At the r²SCAN+rVV10 level, a neutral Al vacancy in YAlGe in I4/mmm (30-atom cell, from the pure elements) shows a ΔEf of 0.3 eV.